Calculated properties

LAK on r2SCAN geometries gives a Ga atom (bonded to 4 O; 3.36 Å from the defect) at interstitial H (charge +1; as a hydroxyl; nearest metals Zn at 2.6 Å, In at 2.6 Å, In at 2.7 Å, Ga at 3.4 Å and Ga at 3.4 Å) in InGaZnO4 (amorphous, quench rate = 270 K/ps) (remark: such values missed their lab check; a learned potential made the glass; the sign means little, as η is near 1) a ⁷¹Ga C_Q of 12.6 MHz.